DFT results

When a silicon vacancy with 4 added hydrogen atoms near the interface of Si4O5N2 on silicon(001) (1.0 Å into the Si from interface 1) is calculated with HISS (remark: one site in one model; not checked against measurements), the passivation reaction energy (negative if exothermic) exchanging atoms with H2 molecules (Fermi level at mid-gap of Si) is -3.18 eV.
We ran HSE06 on a dangling bond on a Si atom bonded to three N, with H added, near the interface of Si3N4 on GaN(1-100) (5.0 Å into the amorphous Si3N4 from interface 2) (remark: one site in one model; a lower structure may be missing; a form with H as a separate proton is probably lower; not checked against measurements) and found that its passivation reaction energy (negative if exothermic) exchanging atoms with H2 molecules (Fermi level at mid-gap of GaN) is 0.50 eV.
When an O vacancy with added 2 H near the interface of amorphous HfO2 on amorphous SiO2 (model 2) (1.0 Å into the amorphous HfO2 from interface 1) is calculated with HISS (remark: one site in one model; a lower structure may be missing; the passivant doesn't stay bonded at the defect; a nearby site is lower; a lower state of another sort isn't counted; not checked against measurements), the passivation reaction energy (negative if exothermic) exchanging atoms with H2 molecules (Fermi level at mid-gap of amorphous HfO2) is -0.72 eV.
When a near-interface V_Ga-H defect at SiO2 on the polar faces of GaN (3.3 Å into the GaN from interface 1, the Ga face, (0001), of GaN against SiO2) is calculated with r²SCAN (remark: one site in one model; not checked against measurements), the passivation reaction energy (negative if exothermic) exchanging atoms with H2 molecules (Fermi level at mid-gap of GaN) is -2.46 eV.